* cubic boron nitride, C interstitial defect (C(i)), q = -1, 1 unpaired spin, defect density 1e20 cm⁻³, without phonon-carrier scattering: r2SCAN + T-matrix and Boltzmann transport (remark: this method missed its lab check on dopants that give free carriers; the defect's scattering is probably a little low; leaves out scattering by the defect's spin or reorientation) mean inverse phonon lifetime at 3 THz from defect-induced force-constant changes alone 0.29 ns⁻¹, mean inverse phonon lifetime at 4 THz from defect-induced force-constant changes alone 1.0 ns⁻¹, mean inverse phonon lifetime at 6 THz from defect-induced force-constant changes alone 8.5 ns⁻¹, mean inverse phonon lifetime at 8 THz from defect-induced force-constant changes alone 130 ns⁻¹, mean inverse phonon lifetime at 12 THz from defect-induced force-constant changes alone 110 ns⁻¹, mean inverse phonon lifetime at 16 THz from defect-induced force-constant changes alone 93 ns⁻¹
* w-aluminium nitride, W substituting for Al (W(Al)), q = +2, 1 unpaired spin, defect density 1e20 cm⁻³, without phonon-carrier scattering: r2SCAN + T-matrix and Boltzmann transport (remark: this method missed its lab check on dopants that give free carriers; the defect's scattering is probably a little low; leaves out scattering by the defect's spin or reorientation; the force constants are rough) mean inverse phonon lifetime at 2 THz from defect-induced force-constant changes alone 1.5 ns⁻¹, mean inverse phonon lifetime at 3 THz from defect-induced force-constant changes alone 13 ns⁻¹, mean inverse phonon lifetime at 4 THz from defect-induced force-constant changes alone 130 ns⁻¹, mean inverse phonon lifetime at 6 THz from defect-induced force-constant changes alone 110 ns⁻¹, mean inverse phonon lifetime at 8 THz from defect-induced force-constant changes alone 93 ns⁻¹, mean inverse phonon lifetime at 12 THz from defect-induced force-constant changes alone 97 ns⁻¹
* zinc-blende indium(III) phosphide [F-43m], B substituting for P (B(P)), neutral defect with 2 unpaired electrons, concentration 1 × 10²⁰ cm⁻³: r2SCAN + T-matrix and Boltzmann transport (remark: this method missed its lab check; leaves out scattering by the defect's spin or reorientation; rough, as its electronic state depends on the k-points; sensitive to a small gap between the defect's levels) mean inverse phonon lifetime at 0.5 THz from defect-induced force-constant changes alone 0.99 ns⁻¹, mean inverse phonon lifetime at 1 THz from defect-induced force-constant changes alone 250 ns⁻¹, mean inverse phonon lifetime at 1.5 THz from defect-induced force-constant changes alone 51 ns⁻¹, mean inverse phonon lifetime at 2 THz from defect-induced force-constant changes alone 58 ns⁻¹, mean inverse phonon lifetime at 3 THz from defect-induced force-constant changes alone 52 ns⁻¹
* α-gallia [R-3c], P substituting for O (P(O)), 1E20 defects/cm3 of charge +5, P shifted off its lattice site (interstitial-like, adjacent vacancy), phonon scattering by carriers not included: HSE06 (partly with r2SCAN force constants) + T-matrix and Boltzmann transport (remark: the same calculation in r2SCAN missed its lab check on dopants that give free carriers; the defect's scattering is probably a little low) mean inverse phonon lifetime at 1.5 THz from defect-induced force-constant changes alone 29 ns⁻¹, mean inverse phonon lifetime at 2 THz from defect-induced force-constant changes alone 110 ns⁻¹, mean inverse phonon lifetime at 3 THz from defect-induced force-constant changes alone 400 ns⁻¹, mean inverse phonon lifetime at 4 THz from defect-induced force-constant changes alone 260 ns⁻¹, mean inverse phonon lifetime at 6 THz from defect-induced force-constant changes alone 260 ns⁻¹, mean inverse phonon lifetime at 8 THz from defect-induced force-constant changes alone 280 ns⁻¹
* ZnInGaO4 [R3m], Na on In's site, ordered model, neutral, 1e20 defects/cm³: r2SCAN + T-matrix and Boltzmann transport (remark: this method missed its lab check; the real, disordered material conducts heat much less well) mean inverse phonon lifetime at 0.5 THz from defect-induced force-constant changes alone 0.16 ns⁻¹, mean inverse phonon lifetime at 1 THz from defect-induced force-constant changes alone 3.0 ns⁻¹, mean inverse phonon lifetime at 1.5 THz from defect-induced force-constant changes alone 22 ns⁻¹, mean inverse phonon lifetime at 2 THz from defect-induced force-constant changes alone 98 ns⁻¹, mean inverse phonon lifetime at 3 THz from defect-induced force-constant changes alone 100 ns⁻¹, mean inverse phonon lifetime at 4 THz from defect-induced force-constant changes alone 120 ns⁻¹
* wurtzite ZnO [P63mc], Sr on Zn's site, neutral, 1e20 defects/cm³: r2SCAN + T-matrix and Boltzmann transport (remark: this method missed its lab check) mean inverse phonon lifetime at 1.5 THz from defect-induced force-constant changes alone 19 ns⁻¹, mean inverse phonon lifetime at 2 THz from defect-induced force-constant changes alone 110 ns⁻¹, mean inverse phonon lifetime at 3 THz from defect-induced force-constant changes alone 49 ns⁻¹, mean inverse phonon lifetime at 4 THz from defect-induced force-constant changes alone 26 ns⁻¹
* zinc-blende boron monophosphide, La substituting for B (La(B)), 1E20 defects/cm3, defect charge +1 e, 1 unpaired e⁻, La relaxed away from the ideal site, free-carrier scattering not included: PBEsol (partly with r2SCAN force constants) + T-matrix and Boltzmann transport (remark: the same calculation in r2SCAN missed its lab check on dopants that give free carriers; leaves out scattering by the defect's spin or reorientation; rough, as its electronic state depends on the k-points; sensitive to a small gap between the defect's levels) mean inverse phonon lifetime at 1.5 THz from defect-induced force-constant changes alone 0.51 ns⁻¹, mean inverse phonon lifetime at 2 THz from defect-induced force-constant changes alone 2.0 ns⁻¹, mean inverse phonon lifetime at 3 THz from defect-induced force-constant changes alone 30 ns⁻¹, mean inverse phonon lifetime at 4 THz from defect-induced force-constant changes alone 300 ns⁻¹, mean inverse phonon lifetime at 6 THz from defect-induced force-constant changes alone 160 ns⁻¹, mean inverse phonon lifetime at 8 THz from defect-induced force-constant changes alone 150 ns⁻¹
* 4H-SiC [P63mc], interstitial Pt, 4H polytype, neutral, 1e20 defects/cm³: HSE06 (partly with r2SCAN force constants) + T-matrix and Boltzmann transport (remark: the same calculation in r2SCAN missed its lab check; from a small supercell, whose images affect the defect strongly) mean inverse phonon lifetime at 2 THz from defect-induced force-constant changes alone 1.0 ns⁻¹, mean inverse phonon lifetime at 3 THz from defect-induced force-constant changes alone 8.0 ns⁻¹, mean inverse phonon lifetime at 4 THz from defect-induced force-constant changes alone 57 ns⁻¹, mean inverse phonon lifetime at 6 THz from defect-induced force-constant changes alone 180 ns⁻¹, mean inverse phonon lifetime at 8 THz from defect-induced force-constant changes alone 160 ns⁻¹, mean inverse phonon lifetime at 12 THz from defect-induced force-constant changes alone 140 ns⁻¹
* diamond (carbon), substitutional Ir (Ir(C)), 1×10²⁰ cm⁻³ of defects in the -1 charge state, neglecting phonon-carrier scattering: r2SCAN + T-matrix and Boltzmann transport (remark: this method missed its lab check on dopants that give free carriers) mean inverse phonon lifetime at 4 THz from defect-induced force-constant changes alone 2.0 ns⁻¹, mean inverse phonon lifetime at 6 THz from defect-induced force-constant changes alone 14 ns⁻¹, mean inverse phonon lifetime at 8 THz from defect-induced force-constant changes alone 74 ns⁻¹, mean inverse phonon lifetime at 12 THz from defect-induced force-constant changes alone 280 ns⁻¹, mean inverse phonon lifetime at 16 THz from defect-induced force-constant changes alone 180 ns⁻¹, mean inverse phonon lifetime at 24 THz from defect-induced force-constant changes alone 110 ns⁻¹
* zinc-blende ZnSe [F-43m], B on Se's site, charge -1, 2 unpaired electrons, no free-carrier scattering, 1e20 defects/cm³: PBEsol (partly with r2SCAN force constants) + T-matrix and Boltzmann transport (remark: the same calculation in r2SCAN missed its lab check on dopants that give free carriers; the defect's scattering is probably a little low; leaves out scattering by the defect's spin or reorientation; from a small supercell, whose images affect the defect strongly) mean inverse phonon lifetime at 0.5 THz from defect-induced force-constant changes alone 0.061 ns⁻¹, mean inverse phonon lifetime at 1 THz from defect-induced force-constant changes alone 1.6 ns⁻¹, mean inverse phonon lifetime at 1.5 THz from defect-induced force-constant changes alone 20 ns⁻¹, mean inverse phonon lifetime at 2 THz from defect-induced force-constant changes alone 42 ns⁻¹, mean inverse phonon lifetime at 3 THz from defect-induced force-constant changes alone 29 ns⁻¹
* diamond cubic elemental silicon [Fd-3m], Co interstitial defect (Co(i)), defect conc. 1E20/cm3, q = +1, 2 unpaired e⁻, excl. free-carrier scattering: r2SCAN + T-matrix and Boltzmann transport (remark: this method missed its lab check on dopants that give free carriers; leaves out scattering by the defect's spin or reorientation) mean inverse phonon lifetime at 1 THz from defect-induced force-constant changes alone 0.0011 ns⁻¹, mean inverse phonon lifetime at 1.5 THz from defect-induced force-constant changes alone 0.0077 ns⁻¹, mean inverse phonon lifetime at 2 THz from defect-induced force-constant changes alone 0.040 ns⁻¹, mean inverse phonon lifetime at 3 THz from defect-induced force-constant changes alone 0.93 ns⁻¹, mean inverse phonon lifetime at 4 THz from defect-induced force-constant changes alone 13 ns⁻¹, mean inverse phonon lifetime at 6 THz from defect-induced force-constant changes alone 27 ns⁻¹
* β-trisilicon tetranitride [P6_3/m], Ir substituting for Si (Ir(Si)), 1×10²⁰ cm⁻³ of defects in the +1 charge state, neglecting phonon-carrier scattering: HSE06 (partly with r2SCAN force constants) + T-matrix and Boltzmann transport (remark: the same calculation in r2SCAN missed its lab check on dopants that give free carriers; the defect's scattering is probably a little low; this method makes the pure crystal's conductivity far too high) mean inverse phonon lifetime at 2 THz from defect-induced force-constant changes alone 1.4 ns⁻¹, mean inverse phonon lifetime at 3 THz from defect-induced force-constant changes alone 21 ns⁻¹, mean inverse phonon lifetime at 4 THz from defect-induced force-constant changes alone 37 ns⁻¹, mean inverse phonon lifetime at 6 THz from defect-induced force-constant changes alone 140 ns⁻¹, mean inverse phonon lifetime at 8 THz from defect-induced force-constant changes alone 150 ns⁻¹, mean inverse phonon lifetime at 12 THz from defect-induced force-constant changes alone 120 ns⁻¹
* rutile SnO2 [P42/mnm], Co on Sn's site, neutral, 1 unpaired electron, 1e20 defects/cm³: PBEsol (partly with r2SCAN force constants) + T-matrix and Boltzmann transport (remark: the same calculation in r2SCAN missed its lab check; leaves out scattering by the defect's spin or reorientation; sensitive to a small gap between the defect's levels) mean inverse phonon lifetime at 1.5 THz from defect-induced force-constant changes alone 0.38 ns⁻¹, mean inverse phonon lifetime at 2 THz from defect-induced force-constant changes alone 1.4 ns⁻¹, mean inverse phonon lifetime at 3 THz from defect-induced force-constant changes alone 40 ns⁻¹, mean inverse phonon lifetime at 4 THz from defect-induced force-constant changes alone 47 ns⁻¹, mean inverse phonon lifetime at 6 THz from defect-induced force-constant changes alone 54 ns⁻¹, mean inverse phonon lifetime at 8 THz from defect-induced force-constant changes alone 84 ns⁻¹
* zinc-blende AlAs [F-43m], B on As's site, neutral, 2 unpaired electrons, 1e20 defects/cm³: r2SCAN + T-matrix and Boltzmann transport (remark: this method missed its lab check; leaves out scattering by the defect's spin or reorientation; rough, as its electronic state depends on the k-points; sensitive to a small gap between the defect's levels) mean inverse phonon lifetime at 0.5 THz from defect-induced force-constant changes alone 3.8 ns⁻¹, mean inverse phonon lifetime at 1 THz from defect-induced force-constant changes alone 750 ns⁻¹, mean inverse phonon lifetime at 1.5 THz from defect-induced force-constant changes alone 130 ns⁻¹, mean inverse phonon lifetime at 2 THz from defect-induced force-constant changes alone 70 ns⁻¹, mean inverse phonon lifetime at 3 THz from defect-induced force-constant changes alone 77 ns⁻¹, mean inverse phonon lifetime at 4 THz from defect-induced force-constant changes alone 82 ns⁻¹
* cubic gallium(III) antimonide, Zn interstitial defect (Zn(i)), neutral, defect concentration 1 × 10²⁰ cm⁻³: r2SCAN + T-matrix and Boltzmann transport (remark: this method missed its lab check) mean inverse phonon lifetime at 0.5 THz from defect-induced force-constant changes alone 0.12 ns⁻¹, mean inverse phonon lifetime at 1 THz from defect-induced force-constant changes alone 5.0 ns⁻¹, mean inverse phonon lifetime at 1.5 THz from defect-induced force-constant changes alone 72 ns⁻¹, mean inverse phonon lifetime at 2 THz from defect-induced force-constant changes alone 50 ns⁻¹, mean inverse phonon lifetime at 3 THz from defect-induced force-constant changes alone 11 ns⁻¹
* zinc-blende GeSi [F-43m], Rh on Si's site, ordered model, neutral, 1 unpaired electron, 1e20 defects/cm³: r2SCAN + T-matrix and Boltzmann transport (remark: this method missed its lab check; leaves out scattering by the defect's spin or reorientation; rough, as its electronic state depends on the k-points; the real, disordered material conducts heat much less well) mean inverse phonon lifetime at 0.5 THz from defect-induced force-constant changes alone 0.27 ns⁻¹, mean inverse phonon lifetime at 1 THz from defect-induced force-constant changes alone 8.8 ns⁻¹, mean inverse phonon lifetime at 1.5 THz from defect-induced force-constant changes alone 300 ns⁻¹, mean inverse phonon lifetime at 2 THz from defect-induced force-constant changes alone 110 ns⁻¹, mean inverse phonon lifetime at 3 THz from defect-induced force-constant changes alone 84 ns⁻¹, mean inverse phonon lifetime at 4 THz from defect-induced force-constant changes alone 79 ns⁻¹